First-principles data

Crystal, Space group, Method, Wavelength of the reflectance dip [nm], Minimum reflectance of the dip [%]
Y5CSe4, I4/m, DFT-r2SCAN, 580, 11
CaLa3Co, Pm-3m, DFT-r2SCAN, 650, 50